Computed values

According to HSE06 ΔSCF on r2SCAN+rVV10 geometries, a surface Zn atom (bonded to 3 O and F, and to O of the adsorbate; 2.5 Å below the adsorbate-free surface's top heavy atom) beside reacted HCOOH (split into CHO2 (on Zn) and H (on O)) on fluorinated wurtzite ZnO(10-10), with 11.9 F per nm² (coverage = 0.75/nm2) (remark: its lab check passed, but had no case like this; the surface is metastable, as it has a lower form; other products may be lower) has a Zn 2p3/2 binding energy shift relative to the substrate peak of 0.50 eV.
According to rev-vdW-DF2, the band of the antisymmetric C-H stretch of CH3 bonded to N (the highest in wavenumber of 3 such; one mode per cell) at the reacting site after the step N-H* + HfCp(NMe2)3 → N-Hf(C5H5)(NMe2)2* + HNMe2 on β-Si₃N₄(0001) with surface densities of 6.0 nm⁻² for NH₂ and 6.0 nm⁻² for NH (cell covering 1.5 square nanometres) (remark: not checked against measurements; the product may have lower forms) has an IR intensity per cell with the field normal to the surface of 0.3 km/mol.
According to HSE06, ScAgGe (P-62m) (r2SCAN structure) has a ⟨vF⟩ of 3.84 ×10⁵ m/s.
According to r2SCAN+rVV10, the reaction Ga* + Hhfac(g) → Ga(hfac)* + H* (on O) at a top Ga atom (originally bonded to 3 O) on bare β-Ga2O3(010) (1.37 nm² cell) (remark: not checked against measurements; the surface is metastable, as it has a lower form) has a reaction energy of the ligand's uptake of -3.30 eV.
At the LC-ωPBE-D3(BJ)/SMD//B3LYP-D4 level, the aqueous cleavage of the Si-Ge bond of Si(OH)3-GeH3 (a cluster model of SiGe) by water (3 further explicit waters, in pure water, associative path) (remark: this method missed its lab check; the change with temperature is unreliable; ωB97M-V's barriers for Ge and SiGe are far above those from measured etch rates) shows a log10 of the per-bond transition state theory rate in s⁻¹ at 80 °C in pure H2O of -2.6 and a log10 of the per-bond transition state theory rate in s⁻¹ at 160 °C in pure H2O of -1.4.
At the B2GP-PLYP-D3(BJ)//ωB97X-D3(BJ) level, the gas-phase dissociative electron attachment e⁻ + Se(OH)(OMe) → Se(OH)⁻ + OCH3 (remark: not checked against measurements) shows a thermodynamic threshold energy at 0 K of 0.71 eV.
According to PBE0-D3(BJ)//ωB97X-D3(BJ), the unimolecular decomposition of ReOCl₃(g) to ReCl₃(g) and O(g) (remark: not checked against measurements) has a bond cleavage energy at 0 K of 6.17 eV.
At the r2SCAN+rVV10 level, the reaction GaCl(g) + NH2* → NH(GaHCl)* (insertion in a surface bond) at a surface Ga atom on otherwise hydrogen-covered GaN(0001) surface (3/4 ML H, with an H-terminated Ga neighbour, 1.05 nm² supercell) (remark: not checked against measurements; the surface rearranged as it relaxed) shows an adsorption energy prior to reaction, negative for binding of -2.19 eV and a reaction energy with the separated reactants as the zero of energy, to the product of -1.02 eV.
According to LAK on r2SCAN geometries, a Ga atom (bonded to 4 O; 3.95 Å from the defect) at interstitial H (charge -1; as H on metal; nearest metals Ga at 1.7 Å, Ga at 1.8 Å, Ga at 2.5 Å, In at 2.8 Å and Ga at 3.2 Å) in a-InGaZnO₄ (cooling rate 270 K/ps) (remark: such values missed their lab check; a learned potential made the glass; usually not the lowest form at this charge; includes a lasting rearrangement of the glass) has a ⁷¹Ga C_Q of 20.9 MHz.
At the HSE06-D3(BJ)//r2SCAN+rVV10 level, the etch step (*Si)SiF3 + HF(g) → *SiH + SiF4(g) (HF breaking the last Si-Si back bond; once the site has reacted with 2 HF) on Si(111) with every top Si atom bearing a single H (simulation cell with a 1.15 nm² cross-section parallel to the surface) (remark: not checked against measurements) shows a pre-reaction adsorption energy, negative for a bound state of -0.21 eV, a reaction energy from the separated reactants to the separated products of -1.55 eV, a final-state energy before desorption, relative to the separated reactants of -1.86 eV and an E_des(product) of 0.31 eV.
According to r2SCAN+rVV10, a surface O atom (bonded to Al, and to Mo of the adsorbate; level with the adsorbate-free surface's top heavy atom) beside the adsorbed product of the step O-H* + MoO2Cl2 → O-MoO2Cl* + HCl on AlN(10-10), with one OH on each top Al and one H on each top N (coverage 1.08 per nm²) (remark: the surface is metastable, as it has a lower form; the product may have lower forms) has an oxygen–aluminum bond length of 1.74 Å and a length of the O-Mo bond to the adsorbed species of 1.85 Å.
According to ωB97M-V//r2SCAN+rVV10, the reaction SiCl2(g) + H* → SiHCl2* (insertion in a surface bond) at a surface Ge atom on H/Ge(001)-(2×1) (cell cross-section 2.56 nm² parallel to the surface) (remark: not checked against measurements) has an adsorption energy prior to reaction, negative for binding of -0.58 eV and a reaction energy with the separated reactants as the zero of energy, to the product of -2.00 eV.